Within DFT-HSE06, substitutional Cu on the Zn site (CuZn) in tetragonal SrPt2ZnIn in #119 (substitution level 1/5) is found to have a substitution energy of 0.59 eV.
Within DFT-HSE06, Mn substituting for Zn in ZnO in F-43m (1 in 27) is found to have a substitution energy of -0.62 eV.
Within SG4, substitutional Cd on the Al site (CdAl) (3-fold site) in hexagonal YAl3C3 in #194 (substitution level 1/24) is found to have a substitution energy of 3.89 eV.
Within DFT-HSE06, substitutional P on the O site (PO) in spinel zinc gallium oxide (substitution level 1/16) (remark: doubtful: it includes the strain energy of another functional's geometry) is found to have a substitution energy of 6.93 eV.